## Sn3GeSi2N8 (Pm), -2.4% biaxial strain in the (001) plane
PET-MAD-S 1.6 (machine-learned potential) results
E_strained − E_unstrained: 9.428 meV per atom
direction-averaged in-plane stress σ_ip (positive for tension): -5.003 GPa

## L1₁-ordered CuPt, at the lattice parameters of RhPt
DFT (LDA) results
calculated band gap: 0.00 eV